DFT results

Calculations on the transition state of the gas-phase protolysis TaH3Cp2 + CH3SH → TaH2(CH3S)Cp2 + H2 (singlet reaction channel) with ωB97X-D3(BJ) yield a breaking Ta–H bond length of 1.94 Å, a Mayer bond order for the Ta-H bond being cleaved of 0.43, a breaking H–S bond length of 1.73 Å, a Mayer bond order for the H-S bond being cleaved of 0.30, a bond-forming Ta···S distance of 2.82 Å and a MBO(Ta···S) for the bond being formed of 0.62. With ωB97X-D3(BJ), we obtain for the gas-phase protolysis TaH2Cp2I + HI → TaHCp2I2 + H2 a reacting Ta-H bond length in reactant 1 of 1.74 Å, a Mayer bond index for the Ta-H bond that reacts in the first reactant of 0.86, a Hirshfeld stockholder charge of the first reactant's tantalum atom of 0.31 e, a r(H-I) for the reacting bond of reactant 2 of 1.61 Å and a Mayer bond order of the reacting H-I bond in the second reactant of 0.99. Calculations on the exchange reaction TaH<sub>3</sub>Cl<sub>2</sub>(g) + BH<sub>3</sub>(g) → TaH<sub>4</sub>Cl(g) + BH<sub>2</sub>Cl(g) with ωB97X-D3(BJ) yield a d(Ta–H) of the new bond in the first product of 1.76 Å, a Mayer bond order of the new Ta-H bond in the first product of 0.97 and a Hirshfeld charge of Ta in the first product of 0.59 e.